{"formula": "TaPtGa", "sg": "P63/mmc", "xc": "r²SCAN", "reflectivity (450 nm) [%]": 49, "reflectivity (550 nm) [%]": 52, "reflectivity (633 nm) [%]": 56, "reflectivity (650 nm) [%]": 57}